Calculated properties

Calculations on the (301) face of Cu₃Pt₅Li (space group Pmmm, #47) with DFT-r2SCAN yield a γ_surf of 1.52 J/m². With DFT-r2SCAN, we obtain for a neutral O-site vacancy (VO) in ZrPbO₄ (space group P2/c, #13) a ΔM_tot per vacancy of 0.00 μB. With DFT-r2SCAN, we obtain for LuHO (space group Pnma, #62) a D_calc of 9.11 g cm⁻³, an E_hull (compound itself excluded from the hull) of 10 meV per atom and a cohesive energy (E_coh) of 5.59 eV atom⁻¹. Calculations on PbFe7(SO4)8(OH)7·H2O (space group P1) with r2SCAN+U+rVV10 yield a largest atomic magnetic moment of 4.05 μB, a saturation magnetic polarisation Js of 0.00 T and a FM stabilisation energy against the most favourable competing order of -60 meV per magnetic atom.